First-principles data

Q: What does harmonic transition-state theory on r2SCAN+rVV10//rev-vdW-DF2 give for the HfH* → Hf* + H* step on the (100) surface of HfN with mixed Hf/N termination (remark: the same calculation in rev-vdW-DF2 missed its lab check on barriers; the program warned about an electronic state)?
A: The log10 of the forward rate coefficient in s⁻¹ at 200 °C is 3.5, the log10 of the forward rate coefficient in s⁻¹ at 300 °C is 5.2, the log10 of the forward rate coefficient in s⁻¹ at 400 °C is 6.4 and the log10 k$_b$ (s⁻¹ per site, unit coverages) at 300 °C is 9.9.

Q: What does harmonic transition-state theory on r2SCAN+rVV10//rev-vdW-DF2 give for C$_2$H$_2$* + O* → CHC* + OH* on Mo(111) (remark: the same calculation in rev-vdW-DF2 missed its lab check on barriers)?
A: The log10 of the forward reaction rate per site in s⁻¹ at unit coverages and 200 °C is 0.6, the log10 of the forward reaction rate per site in s⁻¹ at unit coverages and 300 °C is 2.8, the log10 of the forward reaction rate per site in s⁻¹ at unit coverages and 400 °C is 4.4 and the log10 k$_b$ (s⁻¹ per site, unit coverages) at 300 °C is 4.6.

Task: estimate the harmonic transition-state theory on RPBE//rev-vdW-DF2 result for the elementary step TaF$_5$(ads) + Si(ads) → TaF$_4$(ads) + SiF(ads) on the Si-terminated (10$\bar{1}$2) surface of TaSi$_2$.
Answer: log10 of the forward reaction rate per site in s⁻¹ at unit coverages and 200 °C 2.7, log10 of the forward reaction rate per site in s⁻¹ at unit coverages and 300 °C 4.4, log10 of the forward reaction rate per site in s⁻¹ at unit coverages and 400 °C 5.6 and log10 k$_b$ (s⁻¹ per site, unit coverages) at 300 °C 0.8

Q: What does harmonic transition-state theory on optB88-vdW//rev-vdW-DF2 give for the reaction SiClI* → SiI* + Cl* on Si-terminated NbSi2(10-12) (remark: the same calculation in rev-vdW-DF2 missed its lab check on barriers)?
A: The log10 of the forward rate coefficient in s⁻¹ at 200 °C is 8.5, the log10 of the forward rate coefficient in s⁻¹ at 300 °C is 9.2 and the log10 of the forward rate coefficient in s⁻¹ at 400 °C is 9.6.

Q: What does harmonic transition-state theory on rev-vdW-DF2 give for the elementary step SiI$_2$N(C(CH$_3$)(NCH$_3$))(CH$_3$)* → SiI$_2$* + Me-amd* on NiSi(111) with mixed Ni/Si termination (Me-amd: N,N'-dimethylacetamidinate) (remark: this method missed its lab check on barriers; only an estimate, as no saddle converged)?
A: The log10 of the forward rate coefficient in s⁻¹ at 200 °C is 7.8, the log10 of the forward rate coefficient in s⁻¹ at 300 °C is 8.7 and the log10 of the forward rate coefficient in s⁻¹ at 400 °C is 9.3.

Task: estimate the harmonic transition-state theory on RPBE//rev-vdW-DF2 result for CHCO(ads) → CH(ads) + CO(ads) on Ir(211).
Answer: log10 of the forward rate coefficient in s⁻¹ at 200 °C 13.0, log10 of the forward rate coefficient in s⁻¹ at 300 °C 13.1, log10 of the forward rate coefficient in s⁻¹ at 400 °C 13.1 and log10 k$_b$ (s⁻¹ per site, unit coverages) at 300 °C -2.2

Q: What does harmonic transition-state theory on rev-vdW-DF2 give for the reaction AlH(iPr-amd)* → AlH* + iPr-amd* on Cu(111) (iPr-amd: N,N'-diisopropylacetamidinate) (remark: this method missed its lab check on barriers; DFT didn't follow the whole path)?
A: The log10 of the forward rate coefficient in s⁻¹ at 200 °C is -4.5, the log10 of the forward rate coefficient in s⁻¹ at 300 °C is -1.6, the log10 of the forward rate coefficient in s⁻¹ at 400 °C is 0.4 and the log10 k$_b$ (s⁻¹ per site, unit coverages) at 300 °C is 11.5.

Task: estimate the harmonic transition-state theory on r2SCAN+rVV10//rev-vdW-DF2 result for the reaction Ta(N(CH3)2)(NH3)* → Ta(N(CH3)2)* + NH3* on N-terminated ε-TaN(10-11) (remark: the same calculation in rev-vdW-DF2 missed its lab check on barriers).
Answer: log10 of the forward rate coefficient in s⁻¹ at 200 °C 4.2, log10 of the forward rate coefficient in s⁻¹ at 300 °C 5.6, log10 of the forward rate coefficient in s⁻¹ at 400 °C 6.7 and log10 k$_b$ (s⁻¹ per site, unit coverages) at 300 °C 2.6

Q: What does harmonic transition-state theory on r2SCAN+rVV10//rev-vdW-DF2 give for CHCHCHCHCH(ads) → CHCHCHCHC(ads) + H(ads) on the Rh(111) surface (remark: the same calculation in rev-vdW-DF2 missed its lab check on barriers; the slab's lower magnetic state isn't used)?
A: The log10 of the forward rate coefficient in s⁻¹ at 200 °C is 10.8, the log10 of the forward rate coefficient in s⁻¹ at 300 °C is 11.2, the log10 of the forward rate coefficient in s⁻¹ at 400 °C is 11.5 and the log10 k$_b$ (s⁻¹ per site, unit coverages) at 300 °C is 7.7.

Q: What does harmonic transition-state theory on r2SCAN+rVV10//rev-vdW-DF2 give for the reaction Ru(dmpd)* → Ru* + dmpd* on Ru(10-11) (dmpd: 2,4-dimethylpentadienyl) (remark: the same calculation in rev-vdW-DF2 missed its lab check on barriers; no saddle, as the path falls straight to the products)?
A: The log10 of the forward rate coefficient in s⁻¹ at 200 °C is 8.6, the log10 of the forward rate coefficient in s⁻¹ at 300 °C is 9.4, the log10 of the forward rate coefficient in s⁻¹ at 400 °C is 9.9 and the log10 k$_b$ (s⁻¹ per site, unit coverages) at 300 °C is 8.2.

Task: estimate the harmonic transition-state theory on optB88-vdW//rev-vdW-DF2 result for the reaction TiCl2* + H* → TiCl* + HCl* on Si-terminated C54-TiSi2(111) (remark: the same calculation in rev-vdW-DF2 missed its lab check on barriers).
Answer: log10 of the forward reaction rate per site in s⁻¹ at unit coverages and 200 °C -1.8, log10 of the forward reaction rate per site in s⁻¹ at unit coverages and 300 °C 0.8, log10 of the forward reaction rate per site in s⁻¹ at unit coverages and 400 °C 2.7 and log10 k$_b$ (s⁻¹ per site, unit coverages) at 300 °C 10.3

Task: estimate the harmonic transition-state theory on r2SCAN+rVV10//rev-vdW-DF2 result for the reaction CH3C(CH2)CH3* + O* → CH3C(CH2)CH2* + OH* on W(110) (remark: the same calculation in rev-vdW-DF2 missed its lab check on barriers).
Answer: log10 of the forward reaction rate per site in s⁻¹ at unit coverages and 200 °C -1.1, log10 of the forward reaction rate per site in s⁻¹ at unit coverages and 300 °C 1.2, log10 of the forward reaction rate per site in s⁻¹ at unit coverages and 400 °C 2.9 and log10 k$_b$ (s⁻¹ per site, unit coverages) at 300 °C 3.8